DFT results

InGaZnO4 (amorphous, low density, 5.24 g/cm³), In atom (bonded to 5 O at 2.11 to 2.25 Å), defect-free, quenched sample 2 by DFT-r2SCAN (remark: such values missed their lab check, which had only other elements; a learned potential made the glass; the sign means little, as η is near 1) -> quadrupole coupling C_Q of ¹¹⁵In 233 MHz, field-gradient asymmetry η 0.90